At the r2SCAN level, a Ga atom occupying an Al lattice site (Ga_{Al}) in alpha-yttrium trialuminide (1 out of 18) (remark: doubtful: it includes the strain energy of another functional's geometry) shows a substitution energy of -0.17 eV. At the PBEsol level, a (11-20) slab of TiP-type hafnium phosphide (t_film = 3.6 Å) shows a work function of 4.63 eV. According to PET-MAD-S 1.6+D3(BJ) (machine-learned potential), a 2D sheet of ordered MoS1.5Se0.5 (space group P2_1/m) (3-layer-thick film) has a cleavage energy of 0.47 J/m². According to PBEsol, a (100) slab of NiSi (nickel monosilicide) (space group Pmmn) (t_film = 17.7 Å) has a calculated band gap of 0.00 eV. In experiments on bulk NiSi (Pnma), the band gap is 0 eV (metallic, no gap). According to r2SCAN, Si (space group Ia-3) has a lattice constant a of 6.644 Å, a density of 2.544 g/cm³, a mean distance to the nearest neighbour of 2.315 Å and a shortest distance between two atoms other than H of 2.315 Å. In the lab, Si (Ia-3) shows a = 6.636 Å (bc8) and a density of 2.559 g/cm³ (Si-III (gamma), cubic, metastable, after pressure release). According to r2SCAN+rVV10, a neutral Se-on-Pt antisite (Se_{Pt}) in TaPtSe4 (space group P-3m1) (24 atoms/cell) has a density of states within about 0.4 eV of the Fermi level of 0.314 states/eV per atom. According to r2SCAN+rVV10, Ga2ScAlO6 (space group P1) has a hole mass (harmonic mean over directions) of 3.986 m_e and an energy of mixing from GaAlO3 and GaScO3 in the Cm structure of 3.055 meV/atom. According to PBEsol, the neutral Ge vacancy (V_{Ge}) (site 3 of 3) in ordered Sn0.5Si0.125Ge0.375 (space group Pm) (32 atoms/cell) has a mean outward shift of the defect site's first shell of neighbours of -0.479 Å and a largest shift of a host atom of 0.618 Å. According to PBE, a C atom occupying a N lattice site (C_{N}) (next to 3 Al and 1 Ga) in InGaAl2N4 (space group Pm) (12.5% C doping) has a lattice constant a of 5.308 Å, a lattice constant b of 3.272 Å, a lattice constant c of 5.707 Å, a mean distance from the doped site to its 4 nearest neighbours of 2.017 Å and a change in volume per atom of 2.023 %. According to PBE, Ga2Al2As3Sb (space group R3m) (remark: without LO-TO splitting) has a highest zone-center phonon of 357 cm⁻¹. At the PBE level, a (11-20) slab of HfSiC2 (space group P6_3mc) (t_film = 5.0 Å) shows a work function of 3.67 eV. At the LDA level, a Se atom occupying a Br lattice site (Se_{Br}) in ordered CsCl0.75Br0.25 (space group Pmmm) (1 out of 4) shows a net spin moment of the cell of 1.001 μB. According to r2SCAN, a (110) slab of TiGeSi (space group C2/c) (t_film = 7.6 Å) has a calculated band gap of 0.00 eV. At the PBEsol level, the (11-20) surface of alpha-Mg3Bi2 (space group P-3m1) (4.7 Å film) shows an electron affinity of 3.60 eV. According to rev-vdW-DF2, a 2D sheet of SnGeS2Se2 (space group Pm) (4-layer-thick film) (remark: doubtful) has a work function of 5.64 eV. At the PBEsol level, a (111) slab of purple plague (AuAl2) (t_film = 10.4 Å) shows a work function of 4.22 eV. According to PBEsol, a (11-20) slab of Cu2InGaO4 (space group P-3m1) (t_film = 7.8 Å) has a surface energy of 0.85 J/m². At the MEAM (force field) level, a (11-20) slab of AlCo (space group P-6m2) (t_film = 8.1 Å) shows a surface energy of 1.97 J/m². According to MACE-MPA-0 (machine-learned potential), Hf2RuNi (space group P4/mmm) has an elastic constant C44 of 46.01 GPa. At the PBEsol level, the neutral Ni vacancy (V_{Ni}) (site 2 of 2) in PdNiGeSi (space group Pm) (32 atoms/cell) shows a density of states within about 0.4 eV of the Fermi level of 0.290 states/eV per atom. At the HSE06@PBE level, a (11-20) slab of LiBSe2 (space group P3m1) (t_film = 7.0 Å) shows a calculated band gap of 2.30 eV. At the PBE level, TiNbCo4 (space group F-43m) shows a density of states within about 0.4 eV of the Fermi level of 1.457 states/eV per atom, a spin polarisation near the Fermi level of -7.82 % and a largest spin moment on one atom of 0.328 μB. According to PBEsol, the (0001) surface of C40 VSi2 (space group P6422) (4.2 Å film) has a density of states within about 0.2 eV of the Fermi level of 0.781 states/eV per atom. At the LDA level, WMoSi4 (space group Cmmm) shows a density of states within about 0.2 eV of the Fermi level of 0.082 states/eV per atom.